DFT results

Task: estimate the RPBE result for the asymmetric Σ9[1-10](552)/(-1-12) tilt GB of an fcc Al bicrystal (remark: the same calculation in r2SCAN missed its lab check).
Answer: grain boundary energy 0.454 J/m²

Task: estimate the RPBE result for the Σ5 (210)[001] symmetric tilt grain boundary in bcc Mo (remark: the same calculation in r2SCAN missed its lab check).
Answer: grain boundary energy 1.931 J/m²